Relaxed structures from a DFT study of these cases:
- C on O's site with added H near the interface of amorphous HfO2 on amorphous In3GaZn2O8
- C on O's site near the interface of amorphous HfO2 on amorphous In3GaZn2O8

They can include metastable forms and reference structures, such as a clean host or a free molecule. Learned potentials proposed many of the starting structures, and made any amorphous part.

A periodic cell (CGa10HHf40In30O159Zn20, charge +3), relaxed in r2SCAN:
261
Lattice="11 0 0 0 11 0 0 0 26.6804" pbc="T T T"
O 4.376 5.728 0.345
In 1.732 9.25 0.292
O 5.086 10.985 0.514
Ga 0.834 4.079 0.742
O 3.483 8.252 0.739
In 9.623 1.829 0.946
O 10.505 5.384 0.899
Zn 5.058 1.858 1.072
O 0.418 7.77 1.131
O 6.997 5.293 1.42
Zn 6.91 7.385 1.431
O 7.433 9.649 1.485
O 8.861 7.339 1.578
In 9.628 9.389 1.799
O 0.574 2.611 1.904
O 0.713 10.191 1.934
In 1.86 0.947 2.032
O 1.94 5.04 1.988
In 4.852 9.503 1.975
In 3.656 6.495 2.111
Zn 7.225 0.407 2.276
In 8.88 5.262 2.316
O 3.56 2.154 2.401
Ga 0.742 6.45 2.416
O 9.246 0.404 2.47
O 6.404 2.262 2.489
Zn 5.909 4.115 2.451
O 9.134 3.199 2.727
O 5.388 7.606 2.761
O 3.133 10.404 2.97
Zn 3.016 3.784 3.291
O 2.126 7.311 3.33
O 4.582 5.015 3.477
O 5.791 10.701 3.543
O 10.517 5.889 3.663
Zn 4.274 0.883 3.801
In 1.566 9.225 3.754
Zn 7.754 2.427 3.905
In 10.973 3.415 3.939
O 10.284 9.082 3.901
O 0.705 1.291 4.229
O 7.898 5.65 4.205
In 9.974 0.129 4.501
In 5.762 6.596 4.632
In 9.243 7.377 4.652
O 1.841 3.875 4.81
O 8.025 0.687 4.893
O 7.283 8.088 4.927
In 6.643 9.947 5.311
O 3.544 1.395 5.457
O 7.023 3.106 5.59
O 9.766 3.662 5.607
Ga 8.068 4.656 5.799
O 3.865 6.921 5.754
O 1.872 9.227 5.825
In 2.586 5.286 6.15
In 1.564 1.33 6.176
O 6.294 5.479 6.287
O 4.767 9.726 6.404
O 10.711 0.098 6.511
O 9.897 7.965 6.537
Ga 3.39 8.47 6.605
In 7.64 1.479 6.85
Zn 5.451 3.588 6.76
Ga 4.28 0.462 6.873
Zn 0.296 9.223 6.962
O 7.492 10.418 7.178
O 5.599 1.603 7.416
O 3.76 4.178 7.413
O 8.779 5.324 7.428
O 0.981 5.569 7.407
In 10.548 4.014 7.605
O 2.727 0.424 7.84
O 0.827 2.331 7.909
Ga 9.118 7.075 7.891
O 9.054 2.353 8.03
Zn 6.351 6.104 8.047
O 2.911 8.134 8.416
In 10.309 0.632 8.536
O 6.3 4.135 8.7
O 7.503 7.598 8.68
Zn 1.369 6.697 8.932
O 0.493 9.776 8.889
In 6.973 9.683 9.001
Zn 2.144 2.097 9.306
O 10.368 7.027 9.257
Zn 5.45 1.404 9.417
In 4.309 4.496 9.423
In 2.629 10.007 9.427
O 4.986 10.471 9.545
In 7.995 3.45 9.62
O 5.239 6.493 9.645
O 9.005 10.055 9.667
O 9.98 4.247 9.817
O 7.288 1.461 9.894
O 3.994 2.514 9.893
O 2.644 5.621 10.14
Ga 10.48 8.794 10.231
O 10.31 1.279 10.504
In 3.626 7.41 10.625
O 2.241 0.593 10.681
Ga 9.738 5.931 10.767
O 1.274 7.844 10.777
In 6.887 7.145 10.865
O 7.893 5.32 11.039
O 1.648 3.062 11.13
O 6.612 9.169 11.128
In 8.495 0.457 11.232
O 9.099 7.676 11.271
O 3.445 9.276 11.486
Ga 5.092 10.196 11.535
In 10.647 3.077 11.579
Zn 0.705 0.385 11.765
In 3.53 1.965 11.93
O 8.524 2.686 12.015
In 2.099 4.855 12.04
O 10.761 9.685 12.002
O 5.392 0.932 12.205
O 4.02 4.052 12.246
O 10.758 5.238 12.207
O 4.917 6.908 12.365
In 1.309 8.406 12.781
Zn 7.373 5.107 12.938
O 10.799 1.486 13.091
C 8.009 3.186 13.1
In 9.045 8.715 13.075
O 8.13 10.642 13.086
Ga 5.053 5.203 13.227
O 2.553 0.982 13.538
O 2.103 6.46 13.469
O 5.199 9.922 13.637
O 7.517 7.355 13.677
O 7.302 2.433 13.812
Zn 5.665 8.065 13.764
O 1.184 3.89 13.925
O 10.598 7.592 13.95
Hf 6.359 0.524 14.226
H 8.953 4.548 14.292
Hf 0.249 5.702 14.26
Zn 3.371 10.389 14.297
Zn 9.695 0.642 14.57
O 2.249 8.767 14.65
Hf 1.134 1.994 14.654
O 9.317 5.114 15.038
O 4.196 5.265 14.986
O 5.04 1.952 15.126
Zn 7.756 6.675 15.426
Hf 3.082 6.999 15.398
O 0.418 10.95 15.38
O 8.047 0.34 15.453
O 10.28 2.421 15.471
O 4.884 7.95 15.592
Hf 5.558 3.864 15.835
O 1.29 6.023 15.981
O 2.367 2.322 16.24
O 5.815 10.809 16.204
O 3.07 10.668 16.27
O 6.694 5.418 16.41
O 7.296 2.764 16.507
Hf 9.158 3.563 16.628
Hf 1.3 9.772 16.665
Hf 4.247 1.143 16.893
O 7.635 7.928 16.926
Hf 5.755 8.93 17.16
Hf 7.675 0.825 17.338
O 2.548 7.831 17.316
O 4.51 3.444 17.392
O 10.757 8.206 17.358
O 0.112 4.106 17.555
O 9.421 10.703 17.728
Hf 1.992 3.309 17.916
Hf 0.872 6.57 17.93
O 8.748 4.896 18.061
O 9.209 2.143 18.198
Hf 9.01 8.784 18.332
O 5.861 1.24 18.361
Hf 7.045 6.026 18.362
O 5.324 7.399 18.428
O 4.465 9.897 18.5
O 7.164 9.965 18.484
O 1.23 10.696 18.453
O 3.31 1.847 18.691
O 2.221 5.143 18.802
O 0.847 2.165 19.134
Hf 10.453 0.576 19.261
O 6.008 4.757 19.315
Hf 5.206 2.972 19.505
Hf 10.114 3.744 19.471
O 8.306 7.221 19.494
Hf 3.666 8.159 19.457
O 10.719 5.889 19.558
O 1.532 7.677 19.712
O 10.037 9.43 19.968
Hf 5.872 10.701 20.044
Hf 2.466 0.681 20.143
O 6.814 2.411 20.509
O 8.656 4.54 20.624
O 4.487 1.03 20.749
O 9.796 1.989 20.691
O 3.637 6.567 20.721
O 2.68 9.71 20.741
Hf 1.558 5.744 20.764
O 5.05 9.031 20.909
O 0.582 0.181 21.02
O 0.47 3.998 21.078
O 4.266 3.692 21.166
Hf 9.288 6.359 21.16
Hf 0.678 9.07 21.231
O 7.346 10.624 21.336
O 2.261 1.923 21.749
O 0.127 6.981 21.89
Hf 7.528 3.467 21.983
Hf 0.261 2.12 22.143
O 8.038 7.614 22.104
Hf 4.43 5.489 22.291
O 6.436 5.184 22.382
O 2.274 5.62 22.621
Hf 3.892 9.127 22.642
Hf 4.143 2.143 22.686
Hf 8.198 9.531 22.679
O 1.958 8.564 22.839
O 10.219 9.396 22.794
O 8.886 5.338 23.031
O 4.192 0.026 23.126
O 6.207 2.353 23.224
O 8.944 2.593 23.254
O 4.809 7.369 23.29
O 0.586 0.668 23.736
O 4.054 4.034 23.659
O 0.459 3.251 23.829
Hf 7.279 6.577 23.816
Hf 1.366 6.879 23.898
O 8.619 10.918 24.245
O 7.27 8.64 24.271
O 3.21 1.819 24.571
Hf 9.74 4.206 24.55
Hf 7.527 1.695 24.674
Hf 10.501 10.237 24.718
O 6.133 0.188 24.917
O 10.942 5.9 24.916
O 3.748 9.186 24.866
O 5.767 5.787 24.992
O 2.812 6.304 25.103
Hf 4.127 0.109 25.283
Hf 1.182 1.879 25.292
O 0.59 8.497 25.257
O 8.039 3.512 25.45
O 8.433 6.237 25.467
Hf 3.862 4.304 25.63
Hf 4.509 7.375 25.616
Hf 7.277 9.894 26.094
O 10.851 0.544 26.218
O 10.595 3.109 26.191
O 9.285 9.142 26.216
O 5.302 3.126 26.343
O 2.17 3.496 26.293
Zn 6.758 4.661 26.305
Hf 10.036 7.11 26.368
O 2.391 0.301 26.526
O 7.932 0.962 26.631
O 6.055 8.282 26.57

A periodic cell (CGa10HHf40In30O159Zn20, charge +3), relaxed in r2SCAN:
261
Lattice="11 0 0 0 11 0 0 0 26.6804" pbc="T T T"
O 4.365 5.734 0.34
In 1.724 9.255 0.288
O 5.08 10.986 0.507
Ga 0.829 4.083 0.736
O 3.477 8.258 0.733
In 9.617 1.833 0.945
O 10.499 5.389 0.897
Zn 5.06 1.859 1.067
O 0.409 7.776 1.127
O 6.992 5.296 1.421
Zn 6.905 7.388 1.428
O 7.424 9.653 1.483
O 8.855 7.343 1.581
In 9.624 9.391 1.798
O 0.57 2.614 1.899
O 0.709 10.197 1.93
In 1.858 0.95 2.027
O 1.936 5.044 1.983
In 4.85 9.506 1.972
In 3.654 6.499 2.111
Zn 7.222 0.407 2.284
In 8.877 5.264 2.317
O 3.559 2.157 2.395
Ga 0.737 6.454 2.41
O 9.242 0.405 2.469
O 6.401 2.26 2.493
Zn 5.909 4.113 2.451
O 9.131 3.199 2.729
O 5.384 7.609 2.76
O 3.13 10.408 2.963
Zn 3.014 3.787 3.282
O 2.121 7.317 3.322
O 4.582 5.016 3.473
O 5.787 10.702 3.545
O 10.515 5.893 3.66
Zn 4.271 0.886 3.797
In 1.565 9.23 3.752
Zn 7.753 2.425 3.912
In 10.975 3.413 3.938
O 10.284 9.085 3.9
O 0.704 1.291 4.229
O 7.899 5.645 4.207
In 9.973 0.13 4.501
In 5.766 6.591 4.633
In 9.245 7.377 4.653
O 1.844 3.877 4.804
O 8.025 0.684 4.901
O 7.285 8.087 4.918
In 6.644 9.944 5.311
O 3.534 1.383 5.455
O 7.035 3.099 5.602
O 9.775 3.658 5.61
O 3.865 6.914 5.744
Ga 8.075 4.652 5.803
O 1.878 9.228 5.823
In 2.593 5.277 6.149
In 1.563 1.319 6.182
O 6.299 5.475 6.292
O 4.768 9.717 6.399
O 10.715 0.094 6.511
O 9.905 7.963 6.538
Ga 3.392 8.46 6.603
Zn 5.462 3.583 6.764
Ga 4.277 0.45 6.865
In 7.645 1.469 6.868
Zn 0.305 9.218 6.962
O 7.491 10.405 7.179
O 5.596 1.593 7.404
O 3.77 4.172 7.413
O 8.79 5.321 7.426
O 0.998 5.552 7.419
In 10.555 4.007 7.61
O 2.737 0.414 7.854
O 0.839 2.322 7.923
Ga 9.135 7.069 7.896
O 9.066 2.348 8.04
Zn 6.374 6.092 8.056
O 2.922 8.118 8.412
In 10.322 0.627 8.537
O 6.313 4.122 8.712
O 7.521 7.582 8.691
Zn 1.393 6.68 8.943
O 0.513 9.778 8.885
In 6.989 9.659 9.002
Zn 2.16 2.071 9.315
O 10.392 7.016 9.253
Zn 5.445 1.376 9.398
In 4.314 4.495 9.42
In 2.647 9.983 9.44
In 7.998 3.431 9.647
O 5.248 6.485 9.644
O 4.994 10.442 9.558
O 9.029 10.043 9.653
O 7.291 1.409 9.841
O 9.992 4.239 9.814
O 4.007 2.509 9.89
O 2.654 5.601 10.179
Ga 10.505 8.786 10.223
O 10.332 1.269 10.512
O 2.267 0.576 10.701
In 3.645 7.387 10.65
Ga 9.748 5.922 10.764
O 1.303 7.863 10.758
In 6.89 7.112 10.899
O 7.919 5.314 11.077
O 6.657 9.161 11.135
In 8.491 0.433 11.208
O 1.669 3.036 11.189
O 9.127 7.672 11.255
O 3.477 9.251 11.512
Ga 5.124 10.169 11.543
In 10.651 3.087 11.573
Zn 0.697 0.387 11.746
In 3.574 1.96 11.92
O 8.511 2.643 11.918
O 10.782 9.686 12.004
In 2.119 4.838 12.099
O 5.419 0.913 12.209
O 10.787 5.235 12.2
O 4.05 4.04 12.287
O 5.006 6.88 12.357
In 1.312 8.376 12.777
C 8.007 3.14 13.02
O 10.78 1.505 13.124
Zn 7.537 5.069 13.076
In 9.057 8.681 13.056
O 8.199 10.629 13.095
Ga 5.15 5.174 13.226
O 2.618 0.968 13.55
O 2.127 6.457 13.475
O 5.248 9.897 13.635
O 7.554 7.332 13.707
O 7.386 2.345 13.762
Zn 5.708 8.027 13.804
O 10.622 7.595 13.935
O 1.112 3.846 13.976
Hf 6.362 0.533 14.235
Hf 0.155 5.669 14.293
Zn 3.425 10.334 14.305
Zn 9.662 0.508 14.438
Hf 1.202 1.924 14.602
O 2.234 8.783 14.65
O 4.226 5.297 14.998
O 5.048 1.985 15.108
O 9.388 5.267 15.181
Hf 3.057 6.987 15.373
O 0.399 10.978 15.377
O 8.055 0.346 15.461
Zn 7.956 6.687 15.46
O 4.856 7.976 15.593
O 10.278 2.341 15.681
Hf 5.554 3.893 15.815
O 1.306 6.019 15.973
O 2.345 2.342 16.23
O 5.786 10.831 16.185
O 3.051 10.704 16.257
O 6.84 5.352 16.406
H 10.377 1.76 16.452
O 7.278 2.771 16.468
Hf 8.993 3.824 16.582
Hf 1.308 9.762 16.662
Hf 4.239 1.181 16.881
O 7.608 7.936 16.93
Hf 5.737 8.963 17.139
Hf 7.688 0.877 17.337
O 2.506 7.869 17.307
O 10.723 8.205 17.345
O 4.505 3.464 17.375
O 0.068 4.183 17.546
O 9.429 10.716 17.715
Hf 1.948 3.341 17.894
Hf 0.838 6.562 17.911
O 9.195 2.166 18.163
O 8.671 4.849 18.186
O 5.849 1.267 18.343
Hf 8.991 8.801 18.328
Hf 6.974 6.079 18.364
O 5.292 7.412 18.402
O 1.226 10.692 18.443
O 4.45 9.912 18.488
O 7.158 9.994 18.468
O 3.286 1.884 18.679
O 2.208 5.16 18.79
O 0.808 2.169 19.078
Hf 10.437 0.573 19.27
O 5.962 4.795 19.319
Hf 3.628 8.173 19.443
Hf 5.181 2.994 19.494
Hf 10.08 3.728 19.45
O 8.279 7.221 19.481
O 10.691 5.897 19.556
O 1.504 7.684 19.706
O 10.015 9.438 19.966
Hf 5.862 10.711 20.031
Hf 2.46 0.686 20.123
O 6.794 2.437 20.495
O 4.473 1.04 20.73
O 9.785 1.974 20.682
O 8.68 4.522 20.682
O 3.619 6.586 20.71
O 2.669 9.714 20.726
Hf 1.534 5.745 20.754
O 5.037 9.043 20.891
O 0.581 0.183 21.008
O 0.475 3.984 21.049
O 4.247 3.701 21.161
Hf 9.271 6.362 21.159
Hf 0.666 9.071 21.226
O 7.332 10.636 21.327
O 2.249 1.923 21.731
O 0.109 6.983 21.889
Hf 7.496 3.475 21.987
Hf 0.253 2.127 22.135
O 8.017 7.627 22.092
Hf 4.411 5.501 22.281
O 6.419 5.197 22.377
O 2.258 5.628 22.609
Hf 3.885 9.132 22.63
Hf 4.127 2.15 22.677
Hf 8.186 9.541 22.67
O 1.949 8.568 22.827
O 10.208 9.403 22.786
O 4.183 0.03 23.113
O 8.871 5.37 23.053
O 6.186 2.352 23.224
O 8.926 2.606 23.247
O 4.803 7.378 23.28
O 0.576 0.676 23.728
O 4.041 4.042 23.651
O 0.446 3.258 23.819
Hf 7.265 6.592 23.816
Hf 1.353 6.885 23.893
O 8.611 10.93 24.236
O 7.264 8.653 24.265
Hf 9.728 4.212 24.545
O 3.199 1.823 24.559
Hf 7.515 1.701 24.673
Hf 10.49 10.244 24.712
O 6.124 0.192 24.912
O 10.929 5.907 24.915
O 3.74 9.192 24.856
O 5.753 5.792 24.988
O 2.803 6.311 25.093
O 0.582 8.505 25.249
Hf 4.119 0.114 25.274
Hf 1.172 1.884 25.286
O 8.029 3.519 25.448
O 8.41 6.255 25.48
Hf 3.859 4.31 25.623
Hf 4.497 7.382 25.615
Hf 7.268 9.901 26.093
O 10.844 0.55 26.211
O 10.588 3.115 26.186
O 9.277 9.15 26.214
O 5.295 3.129 26.338
O 2.163 3.503 26.283
Zn 6.753 4.675 26.302
Hf 10.023 7.115 26.367
O 2.384 0.307 26.518
O 7.925 0.968 26.626
O 6.05 8.284 26.564

A periodic cell (CGa10HHf40In30O159Zn20, charge +3), relaxed in r2SCAN:
261
Lattice="11 0 0 0 11 0 0 0 26.6804" pbc="T T T"
O 4.362 5.733 0.344
In 1.723 9.253 0.295
O 5.08 10.984 0.511
Ga 0.827 4.08 0.743
O 3.477 8.255 0.734
In 9.616 1.83 0.948
O 10.495 5.384 0.897
Zn 5.052 1.856 1.075
O 0.409 7.77 1.13
O 6.989 5.291 1.42
Zn 6.9 7.382 1.434
O 7.424 9.651 1.486
O 8.851 7.338 1.579
In 9.619 9.386 1.8
O 0.564 2.612 1.903
O 0.702 10.193 1.933
In 1.849 0.948 2.038
O 1.93 5.039 1.991
In 4.844 9.502 1.976
In 3.647 6.495 2.114
Zn 7.218 0.4 2.295
In 8.871 5.258 2.317
O 3.552 2.154 2.403
Ga 0.732 6.45 2.416
O 9.238 0.402 2.469
O 6.397 2.255 2.494
Zn 5.905 4.109 2.451
O 9.125 3.195 2.73
O 5.378 7.604 2.762
O 3.123 10.402 2.965
Zn 3.009 3.784 3.297
O 2.117 7.315 3.323
O 4.576 5.01 3.472
O 5.777 10.694 3.548
O 10.507 5.885 3.663
Zn 4.263 0.88 3.803
In 1.556 9.226 3.755
Zn 7.747 2.423 3.915
In 10.965 3.411 3.944
O 10.273 9.076 3.9
O 0.696 1.285 4.225
O 7.886 5.635 4.207
In 9.962 0.124 4.498
In 5.75 6.581 4.638
In 9.23 7.368 4.654
O 1.834 3.871 4.816
O 8.011 0.673 4.895
O 7.269 8.075 4.924
In 6.629 9.932 5.315
O 3.521 1.38 5.458
O 7.012 3.089 5.601
O 9.755 3.643 5.61
Ga 8.054 4.641 5.803
O 3.849 6.9 5.751
O 1.862 9.217 5.824
In 1.546 1.317 6.181
In 2.579 5.263 6.177
O 6.278 5.459 6.294
O 4.75 9.709 6.397
O 10.697 0.089 6.504
O 9.883 7.954 6.538
Ga 3.377 8.449 6.605
Zn 5.443 3.571 6.785
Ga 4.257 0.44 6.867
In 7.626 1.458 6.859
Zn 0.283 9.21 6.954
O 7.473 10.396 7.183
O 5.58 1.578 7.41
O 3.754 4.163 7.445
O 8.769 5.314 7.421
O 0.972 5.547 7.428
In 10.528 4 7.615
O 2.712 0.405 7.849
O 0.814 2.316 7.917
Ga 9.104 7.062 7.893
O 9.036 2.337 8.04
Zn 6.346 6.074 8.058
O 2.908 8.111 8.414
In 10.293 0.617 8.532
O 6.294 4.105 8.725
O 7.491 7.574 8.687
O 0.478 9.771 8.871
Zn 1.358 6.675 8.955
In 6.964 9.656 9.009
Zn 2.142 2.063 9.302
O 10.35 7.005 9.259
Zn 5.434 1.354 9.403
In 2.604 9.971 9.432
In 4.299 4.471 9.464
O 5.232 6.464 9.645
O 4.957 10.426 9.565
In 7.975 3.403 9.656
O 9.001 10.03 9.659
O 9.961 4.23 9.814
O 7.272 1.38 9.873
O 3.99 2.473 9.886
O 2.632 5.611 10.181
Ga 10.47 8.778 10.22
O 10.302 1.266 10.501
In 3.636 7.385 10.632
O 2.236 0.562 10.693
O 1.264 7.88 10.732
Ga 9.712 5.911 10.768
In 6.876 7.102 10.895
O 7.888 5.296 11.101
O 6.621 9.148 11.131
In 8.493 0.408 11.235
O 1.666 3.052 11.156
O 9.089 7.661 11.271
O 3.434 9.233 11.519
Ga 5.088 10.15 11.545
In 10.651 3.077 11.559
Zn 0.681 0.38 11.752
In 3.532 1.947 11.918
O 8.486 2.652 11.911
O 10.735 9.689 11.988
In 2.122 4.839 12.102
O 5.38 0.894 12.238
O 4.072 4.046 12.197
O 10.751 5.226 12.2
O 5.013 6.867 12.346
In 1.31 8.416 12.747
C 8.024 3.126 13.028
O 10.798 1.502 13.086
Zn 7.547 5.066 13.108
In 9.034 8.68 13.076
O 8.128 10.604 13.116
Ga 5.152 5.153 13.183
O 2.108 6.5 13.439
O 2.593 0.996 13.561
O 5.206 9.851 13.619
O 7.554 7.293 13.743
O 7.434 2.285 13.768
Zn 5.708 7.995 13.813
O 1.191 3.909 13.944
O 10.629 7.625 13.919
Hf 6.341 0.464 14.203
Hf 0.155 5.712 14.254
Zn 3.385 10.372 14.292
Zn 9.704 0.623 14.565
Hf 1.149 2.004 14.638
O 2.222 8.802 14.643
O 4.126 5.288 14.929
O 5.136 2.031 15.172
O 9.405 5.312 15.204
H 7.472 2.605 15.322
Hf 3.03 7.032 15.356
O 0.419 10.952 15.364
O 8.041 0.402 15.479
O 10.306 2.398 15.49
Zn 7.917 6.627 15.515
O 4.857 7.942 15.604
Hf 5.402 4.03 15.853
O 1.289 6.051 15.961
O 5.763 10.771 16.137
O 2.389 2.352 16.227
O 7.414 2.904 16.267
O 3.064 10.696 16.262
Hf 9.367 3.763 16.536
O 6.59 5.494 16.456
Hf 1.305 9.782 16.655
Hf 4.267 1.155 16.862
O 7.638 7.952 16.939
Hf 5.76 8.932 17.138
O 2.529 7.868 17.31
Hf 7.767 0.858 17.368
O 4.418 3.551 17.44
O 10.747 8.215 17.358
O 0.144 4.171 17.553
O 9.468 10.704 17.714
Hf 2.051 3.326 17.919
Hf 0.874 6.583 17.913
O 8.668 4.827 18.095
O 9.199 2.17 18.175
O 5.918 1.338 18.271
Hf 9.018 8.791 18.336
Hf 7.018 6.036 18.395
O 5.323 7.428 18.445
O 4.491 9.931 18.493
O 7.191 10.031 18.457
O 1.254 10.702 18.455
O 3.335 1.837 18.673
O 2.224 5.169 18.805
O 0.863 2.185 19.102
Hf 10.484 0.59 19.249
O 5.987 4.777 19.367
Hf 5.202 2.983 19.519
Hf 10.081 3.739 19.466
O 10.703 5.895 19.544
O 8.31 7.228 19.495
Hf 3.661 8.182 19.451
O 1.522 7.691 19.711
O 10.04 9.448 19.969
Hf 5.887 10.714 20.034
Hf 2.482 0.681 20.13
O 6.815 2.412 20.509
O 4.505 1.044 20.73
O 9.809 1.988 20.676
O 8.662 4.537 20.651
O 3.634 6.601 20.724
O 2.69 9.718 20.737
Hf 1.546 5.754 20.754
O 5.063 9.06 20.903
O 0.598 0.191 21.01
O 0.465 4.003 21.067
O 4.254 3.699 21.171
Hf 9.288 6.364 21.165
Hf 0.68 9.079 21.227
O 7.355 10.627 21.327
O 2.268 1.928 21.735
O 0.122 6.989 21.887
Hf 7.512 3.476 21.993
Hf 0.272 2.13 22.135
O 8.032 7.62 22.101
Hf 4.419 5.503 22.289
O 6.425 5.191 22.388
O 2.267 5.628 22.611
Hf 3.897 9.133 22.639
Hf 4.138 2.153 22.691
Hf 8.201 9.536 22.676
O 1.962 8.569 22.833
O 10.221 9.4 22.79
O 8.877 5.351 23.041
O 4.186 0.035 23.118
O 6.198 2.356 23.227
O 8.935 2.602 23.248
O 4.818 7.376 23.286
O 0.585 0.674 23.731
O 4.048 4.043 23.658
O 0.455 3.256 23.824
Hf 7.269 6.587 23.819
Hf 1.36 6.886 23.894
O 8.62 10.925 24.238
O 7.271 8.649 24.269
Hf 9.736 4.209 24.548
O 3.207 1.827 24.57
Hf 7.525 1.695 24.673
Hf 10.499 10.243 24.716
O 6.129 0.19 24.915
O 10.935 5.906 24.913
O 3.752 9.191 24.858
O 5.759 5.791 24.997
O 2.809 6.31 25.093
Hf 4.123 0.113 25.281
Hf 1.176 1.882 25.292
O 0.588 8.503 25.254
O 8.033 3.514 25.446
O 8.421 6.244 25.472
Hf 3.858 4.307 25.631
Hf 4.503 7.379 25.62
Hf 7.272 9.897 26.096
O 10.847 0.548 26.215
O 10.589 3.11 26.188
O 9.281 9.146 26.216
O 5.294 3.129 26.349
O 2.162 3.502 26.291
Zn 6.754 4.663 26.304
Hf 10.027 7.112 26.368
O 2.386 0.303 26.521
O 7.93 0.963 26.624
O 6.053 8.282 26.568
